Computed values

Q: What does PET-OMat-S (machine-learned potential) give for VTiHf2O8 in C222 (remark: doubtful: the cell and its end members may not have kept one structure)?
A: The excess enthalpy over a mechanical mixture of C222 Ti3VO8 and C222 Hf3VO8 is 9.952 meV per atom.

Q: What does r2SCAN+D3(BJ) give for Janus SnSSe in P3m1?
A: The calculated minimum direct band gap is 1.632 eV.

Q: What does WC give for B20 nickel monosilicide (0 0 1) in P213 (8.9 Å thick)?
A: The electronic density of states near the Fermi level (within about 0.2 eV) is 0.315 states/eV per atom.

Q: What does MACE-MPA-0 (machine-learned potential) give for CdZn3Te4 in P-43m?
A: The volume is 32 Å³/atom.

Q: What does DFT-PBE give for a sheet of WSeTe in P63mc (1 layer) (remark: doubtful)?
A: The conduction band minimum below the vacuum level is 3.8 eV.

Q: What does DFT-PBEsol give for a neutral Ce vacancy defect (Vac_Ce) in ZrCe2S6 in P-3m1 (36-atom cell, μi = μi(pure element))?
A: The formation enthalpy is 8.2 eV.

Task: estimate the DFT-PBE result for Na substituting for Mg (Na_Mg) in Rb2Mg2SbBi in P4mm (1-in-8 replacement).
Answer: a-axis lattice constant 4.998 Å, unit-cell parameter c 8.735 Å, average distance from the dopant site to its 4 nearest neighbors 3.113 Å and lattice volume change on a per-atom basis 1.299 %

Task: estimate the DFT-HSE06 result for Br substituting for Te (Br_Te) (6-fold site) in a sheet of antimony(III) telluride (x_Br = 8.33%) (remark: doubtful).
Answer: total magnetization of the cell 0.500 μ_B and largest local magnetic moment (spin contribution) 0.026 μ_B

Q: What does DFT-PBEsol give for the (11-20) surface of Ba2Ag2CS in P-6m2 (4.3 Å film)?
A: The surface energy is 0.5 J m⁻².

Task: estimate the RPBE result for Ti3SeS2 (0 1 0) in Cm (4.9 Å thick) (remark: doubtful: it includes the strain energy of another functional's geometry).
Answer: surface energy 1.1 J m⁻²

Task: estimate the DFT (LDA) result for AlGa3O6 in Cm (remark: doubtful: it includes the strain energy of another functional's geometry).
Answer: formation energy per atom -2.4 eV per atom

Task: estimate the DFT-r2SCAN result for ZrHf2CN2 in Imm2.
Answer: a-axis lattice constant 3.238 Å, lattice parameter b 4.575 Å and unit-cell parameter c 9.734 Å

Task: estimate the DFT-PBEsol result for a neutral Os vacancy defect (Vac_Os) in osmium dioxide in P42/mnm (24-site supercell, μ_O at the O-rich limit).
Answer: formation enthalpy -1.5 eV

Task: estimate the DFT-PBEsol result for a neutral vanadium vacancy defect (Va_V) in cobalt metavanadate in C2/m (27-atom host supercell).
Answer: average outward displacement of the defect's nearest neighbors 0.241 Å and maximum host-atom displacement 0.640 Å

Q: What does DFT (LDA) give for VTiO4 in Pc?
A: The electronic density of states near the Fermi level (within about 0.4 eV) is 0.369 states/eV per atom, the DOS spin polarization near EF is 76.21 % and the largest local magnetic moment (spin contribution) is 0.896 μ_B.

Q: What does MACE-MPA-0 (machine-learned potential) give for Sb substituting for Se (site 1 of 3) in Cd2SSe in P3m1 (1 in 9)?
A: The substitutional energy is 1.8 eV.

Q: What does DFT-PBE give for Al substituting for Ga (Al_Ga) in PbGaIn2Sr2 in P3m1 (1-in-4 replacement)?
A: The a-axis lattice constant is 5.006 Å, the unit-cell parameter c is 8.535 Å, the average distance from the dopant site to its 3 nearest neighbors is 2.916 Å and the lattice volume change on a per-atom basis is -2.307 %.

Task: estimate the CHGNet 0.3.0 (machine-learned potential) result for the (111) surface of L12 Pd3Sn in Pm-3m (6.9 Å film).
Answer: surface energy 0.6 J m⁻²

Q: What does HSE06@PBE give for TlRbTe (0 1 0) in Pnma (7.7 Å thick)?
A: The valence band maximum below the vacuum level is 4.2 eV.

Task: estimate the DFT (LDA) result for the (010) surface of LiGaO2 in Pna21 (9.6 Å film).
Answer: valence band maximum below the vacuum level 6.8 eV

Q: What does DFT-PBE give for the (001) surface of rock-salt NaF in Fm-3m (11.7 Å film)?
A: The valence band maximum below the vacuum level is 6.8 eV.

Q: What does DFT-PBE give for Zn substituting for In in InGa2PAs2 in P3m1 (1 in 4)?
A: The calculated E_LUMO − E_HOMO is 0.000 eV.

Q: What does r2SCANh give for antimony selenoiodide in Pnma?
A: The calculated max. energy gap near EF is 2.049 eV and the calculated E_LUMO − E_HOMO is 2.049 eV.
Experimentally, it has an optical gap of 1.63 eV (optical absorption).

Task: estimate the DFT-PBEsol result for a thin film exposing the (111) face of Ac3La (approximately 9 Å thick, with Ag on the outermost Ac sites).
Answer: electronic density of states near the Fermi level (within about 0.2 eV) 1.441 states/eV per atom

Q: What does DFT-PBE give for a sheet of ScGe2SbSe5 in P3m1 (1 layer) (remark: doubtful)?
A: The valence band maximum below the vacuum level is 6.2 eV.

Task: estimate the DFT-PBEsol result for HZO (0 1 0) in Pc (5.0 Å thick).
Answer: surface energy 1.7 J m⁻²

Q: What does PBE+D3(BJ) give for a neutral H interstitial (H_i) in Hf2SSeTe2 in P3m1 (24-atom host supercell)?
A: The electronic density of states near the Fermi level (within about 0.4 eV) is 0.225 states/eV per atom.

Task: estimate the DFT-PBEsol result for Sn substituting for In (Sn_In) in indium fluoride in R-3c (x_Sn = 12.5%) (remark: doubtful).
Answer: total magnetization of the cell 0.407 μ_B and largest local magnetic moment (spin contribution) 0.050 μ_B

Q: What does DFT (LDA) give for CrAgTe2 in R3m?
A: The net magnetization is 0.8 Bohr magnetons per atom.

Task: estimate the DFT-PBE result for CaIrO3 in Cmcm.
Answer: electronic density of states near the Fermi level (within about 0.4 eV) 0.478 states/eV per atom and DOS spin polarization near EF -10.17 %

Q: What does DFT-PBEsol give for SnPt3 in R-3m?
A: The a-axis lattice constant is 5.665 Å, the unit-cell parameter c is 6.941 Å, the volumetric mass density is 18.18 g/cc, the mean nearest-neighbour distance is 2.833 Å and the average distance d_avg from Sn to the 12 nearest atoms is 2.833 Å.

Task: estimate the r2SCAN+D3(BJ) result for monoclinic InSe in C2/m.
Answer: formation energy per atom -0.6 eV per atom
In experiments on InSe (phase not stated), the formation enthalpy is -28 kcal/mol (298 K).